Computed values

formula & space group & case & method & remark & result \\
\hline
monoclinic TiHfSe$_3$Te & Cm, monoclinic & - & r²SCAN+rVV10 & - & unit cell dimension a 14.16 Å; unit-cell parameter b 3.704 Å; c-axis lattice parameter 6.437 Å; theoretical density 6.500 g/cm³; average nearest-neighbor distance 2.619 Å; β angle of the conventional unit cell 116.6 degrees \\
LaCoGe3 & I4mm & +1% biaxial strain in the (001) plane & DFT-r2SCAN & - & electronic density of states near the Fermi level (within about 0.2 eV) 0.372 states/eV per atom; energy difference ΔE with respect to the unstrained lattice 2.254 meV per atom; average in-plane normal stress (+ tensile, − compressive) 1.989 GPa \\
Si2CN4 & Aea2 & +1% uniaxial strain along [010], other dimensions held & WC & doubtful & harmonic average of the effective mass of holes over crystal directions 2.132 mₑ \\
rhombohedral Ga$_7$P$_2$As$_2$Sb$_3$ & R3m, rhombohedral & - & MACE-MPA-0 (machine-learned potential) & - & E$_f$ -0.24 eV atom⁻¹ \\